Simulation summary

When Sc6HfS8 (Fm-3m) is calculated with DFT (r2SCAN), the E_f is -2.10 eV atom⁻¹.
When YScS3 (Pnma) is calculated with DFT (r2SCAN), the bulk-to-shear modulus ratio is 2.09, the compressional wave velocity is 6.08 km/s, the transverse wave speed cT is 3.29 km/s, the Debye velocity is 3.67 km/s, the θD is 394 K and the minimum lattice thermal conductivity is 0.92 W m⁻¹ K⁻¹.
When MgCO3 (Pnma) is calculated with DFT (r2SCAN), the pressure derivative of the band gap is -1.5 meV/GPa, the computed derivative of the band gap with respect to ln V is 0.17 eV, the computed slope of the minimum direct gap vs. ln(V/V0) is 0.10 eV and the bulk modulus is 110 GPa. As measured, MgCO3 (magnesite, R-3c) has a bulk modulus of 112 GPa (isothermal).
When IrLaO₄ (P2₁/c) is calculated with DFT (r2SCAN), the total DOS at the Fermi energy calculated with SOC is 0.34 per eV per atom and the E_coh with spin-orbit coupling is 5.68 eV atom⁻¹.
When Ba₂F₂O₉Ti₄ (C2/m) is calculated with DFT (r2SCAN), the bulk modulus K is 136 GPa.
When Au₂BaGa₂Sr (P3̄m1) is calculated with DFT (r2SCAN), the reflectance at 450 nm is 57 %, the reflectance at 550 nm is 59 %, the reflectance at 633 nm is 60 % and the reflectance at 650 nm is 62 %.
When Ag₅Ba₂In₄ (Fmmm) is calculated with DFT (r2SCAN), the V/N is 26.4 Å3/atom.
When MgMo3S4 (P-1) is calculated with DFT (r2SCAN), the electron effective mass at 12° from the a axis is 0.71 m₀, the electron effective mass me* at 15° to [011̄] is 0.79 m₀ and the electron effective mass me* at 23° to [011] is 1.8 m₀.